Task: estimate the PET-MAD-S 1.6 (machine-learned potential) result for Al₂Ga₄PAs₅ in Pmm2.
Answer: volume 22.4 Å^3/atom

Q: What does WC give for Hf₂GaC in R3̄m (remark: doubtful: it includes the strain energy of another functional's geometry)?
A: The formation energy per atom is -0.83 eV/atom.

Q: What does SG4 give for BaRhIrAl₂ in I4̄m2 (remark: without LO-TO splitting)?
A: The ω_max(Γ) is 355 cm^-1.

Q: What does PBEsol give for Nb₂C in P3̄m1?
A: The volume is 13.8 Å^3/atom.